First-principles data

According to scalar-relativistic r²SCAN, an isolated system of one neutral ruthenium atom and one neutral cadmium atom (lowest electronic state found, spin-unrestricted) has a N↑ − N↓ at 1.5 Å separation of 0.00, a N↑ − N↓ at 1.6 Å separation of 2, a N↑ − N↓ at 1.8 Å separation of 2, a N↑ − N↓ at 2 Å separation of 2, a N↑ − N↓ at 2.2 Å separation of 4 and a N↑ − N↓ at 2.4 Å separation of 4. At the ωB97X-D3(BJ) level, gaseous RuBr⁻ (quintet, anion of: ruthenium monobromide) shows a Hirshfeld charge of the ruthenium atom of -0.48 e, a Hirshfeld charge of the bromine atom of -0.52 e, a Hirshfeld spin population ρ_spin(Ru) of 3.83 and a Hirshfeld spin population ρ_spin(Br) of 0.17. At the LDA level, wurtzite GaN with Sc on 25% of the cation sites ((0001) film at -3% biaxial strain, one quasi-random Ga36Sc12N48 cell, single domain) (remark: the same calculation in r2SCAN+rVV10 missed its lab check) shows a piezoelectric modulus d33,f of a laterally clamped film along the surface normal of 2.17 pm/V. At the r²SCAN+rVV10 level, Si(OEt)4 adsorbed on α-cristobalite SiO2(101) with 4.9 Si-CH3 per nm² (coverage 0.61 per nm², intact) shows a closest-contact distance between adsorbate O and surface H atoms not bonded to each other of 2.40 Å. According to LDA, wurtzite AlN doped with 8.33% La on the cation sites ((0001) film at -1% biaxial strain, one quasi-random Al44La4N48 cell) (remark: the same calculation in r2SCAN+rVV10 missed its lab check) has a k_t² of 5.8 %. According to r2SCAN, an In atom (bonded to 5 O and 1 H; to 5 O without the defect; 2.12 Å from the defect) at interstitial H (charge -1; as H on metal; nearest metals In at 1.9 Å, In at 2.1 Å, Ga at 3.1 Å, Zn at 3.3 Å and Zn at 3.5 Å) in amorphous InGaZnO4 of low density (5.24 g/cm³) (remark: not checked against measurements; a learned potential made the glass; usually not the lowest form at this charge; without the cell's charged background, about 0.2 eV higher per unit of positive charge; with the core hole its sign may differ) has an initial-state In 1s core-level binding energy shift relative to the In average in the defect-free film of -0.05 eV and an initial-state contribution to the In 1s binding energy shift, referenced to the same atom with no defect present of -0.12 eV. At the ωB97M-V/SMD//B3LYP-D4 with 12 explicit outer waters level, [Ru(H2O)6]³⁺(aq) + C2F3O2⁻(aq) ⇌ [Ru(C2F3O2)(H2O)5]²⁺(aq) + H2O (ligand, in any protonation state: trifluoroacetate) (remark: this method missed its lab check; the method's mean absolute error on like measurements is 1.8 log units) shows a log K for binding at 25 °C of 2.8 and a standard-state reaction Gibbs free energy (25 °C) of -16.2 kJ/mol. At the r2SCAN level, an O atom (bonded to 2 In, 1 Ga and 1 Zn; 2.53 Å from the defect) at an O vacancy holding one H (charge -1; as H on metal; the missing O was bonded to 2 In and 2 Ga; nearest metals In at 2.0 Å, In at 2.3 Å, Ga at 2.3 Å, Ga at 2.3 Å and In at 2.9 Å) in amorphous 3:2:1 indium-gallium-zinc oxide (remark: not checked against measurements; a learned potential made the glass; it may ionize in a larger cell; metals trap two of the electrons, and in HSE06 such forms are almost never as stable as charge +1; without the cell's charged background, about 0.2 eV higher per unit of positive charge; with the core hole its sign may differ) shows an initial-state O 1s core-level binding energy shift relative to the O average in the defect-free film of 0.43 eV and an initial-state contribution to the O 1s binding energy shift, referenced to the same atom with no defect present of 0.17 eV. According to PBEsol, a 2-atom Cu cluster on bare C54-TiSi2(001) (lowest form found, including any reaction with the surface) (remark: the same calculation in r2SCAN+rVV10 missed its lab check; may include a change of the surface itself; it reacts with the surface, and a lower structure may well be missing; the thin slab distorts; the surface is metastable, as it has a lower form) has a cluster binding energy per atom vs. separated adatoms on the surface (positive = bound) of -0.14 eV. At the PBEsol ΔSCF on r²SCAN+rVV10 geometries level, a surface Si atom (bonded to 3 Co and Si, and to Mo of the adsorbate; level with the adsorbate-free surface's top heavy atom; one of 2 alike) beside reacted Mo(CO)6 (split into C5MoO5 (on Co and Si) and CO (on Co)) on adsorbate-free (111) surface of CoSi2 with Si/Co/Si as its top three atomic layers (coverage 0.91 per nm²) (remark: its lab check passed, but had no case like this; other products may be lower) shows an EB(Si 2p3/2) (EF = 0, calibrated to one experimental line) of 99.12 eV and a Si 2p3/2 binding energy shift relative to the substrate peak of -0.46 eV. At the r²SCAN+rVV10 level, the etch step (*Si)2(*SiF)SiF → the surface without it + SiF2(g) (SiF2 leaving, with its neighbour's F) on Si(100)-(2×1), with one F on each dimer atom (1.18 nm² cell) (remark: the saddle covers only part of the step) shows a ΔZPE‡ of -0.04 eV. At the r²SCAN on r²SCAN+rVV10 geometries level, the reaction Si-C + NH3 → Si-NH2 + H-C of one molecule with one Si-C bond in organosilicate glass (SiCOH) with CH2 as a quarter of its bridges (modelled as Si32C16O48H32) (at one 1.87 Å bond picked as typical, with the attacked Si bonded to 2 O and 2 C, and the leaving C to 2 H and 2 Si at angles of 108°, 108° and 120° to the bond) (remark: not checked against measurements; the glass is a bond-switching model) shows a reactant complex energy with respect to the isolated molecule and the empty glass of -0.06 eV. At the PBEsol (partly with r²SCAN force constants) + T-matrix and Boltzmann transport level, the point defect Fe(i) in c-In2O3 (charge +2, 4 unpaired electrons, no free-carrier scattering) (remark: the same calculation in r2SCAN missed its lab check on dopants that give free carriers; the defect's scattering is probably a little low; leaves out scattering by the defect's spin or reorientation; may not be converged in the phonon mesh; rough, as it's largely extrapolated to long waves; rough, as an atom is too loosely held to be harmonic) shows a 300 K lattice thermal conductivity at a defect density of 1E21 cm-3 of 3.45 W m-1 K-1. At the ωB97M-V//r²SCAN+rVV10 level, hexafluoroacetylacetone (enol) adsorbed on fluorinated β-Ga2O3(010), with 2.9 terminal F and 8.7 bridging F per nm² (coverage 0.73 per nm², intact) (remark: not checked against measurements; the surface is metastable, as it has a lower form) shows an adsorption energy E_ads (negative = exothermic) of -1.50 eV. At the r²SCAN+rVV10//rev-vdW-DF2 level, WOCl4 as a crystalline solid (chain structure, space group I4, 1 formula unit per primitive cell) (remark: the same calculation in rev-vdW-DF2 missed its lab check on differences between like compounds; melting and decomposition are ignored) shows a log₁₀(P_sat/Pa) at 25 °C of -3.0, a log₁₀(P_sat/Pa) at 75 °C of -0.3, a log₁₀(P_sat/Pa) at 125 °C of 1.6, a log₁₀(P_sat/Pa) at 175 °C of 3.1 and a sublimation temperature at 1 Torr vapor pressure of 413 K. According to PBE0-D3(BJ)/SMD//B3LYP-D4 with no outer waters, the aqueous conversion of [SrF(H2O)7]⁺ (distorted square antiprismatic, singlet) to [SrF(H2O)5]⁺ (octahedral, singlet) (balanced by liquid water) (remark: not checked against measurements) has a standard Gibbs free energy change at 25 °C of 8.5 kJ/mol.